First-principles data

We ran LDA on GaTlSTe [P3m1] and found that its average volume per atom is 27.6 Å3/atom.
We ran rev-vdW-DF2 on GaBr2I [C2/m] (under an applied pressure of 2 GPa) (remark: doubtful) and found that its harmonic average of the effective mass of holes over crystal directions is 1.510 m_e.
We ran SCAN on C12H12S4 [P21/c] (under an applied pressure of 8 GPa) and found that its average electron effective mass is 3.87 m_e.
When AlGa3NAs3 [P3m1] is calculated with PET-OMat-S (machine-learned potential), the E_f is -0.18 eV per atom.